We ran DFT-r2SCAN on Sc2MgHfAs4 in P2/m and found that its mean Bader atomic volume of scandium is 11.1 Å³, its mean Bader atomic volume of magnesium is 6.0 Å³, its mean Bader atomic volume of hafnium is 14.1 Å³ and its mean Bader atomic volume of arsenic is 30.3 Å³.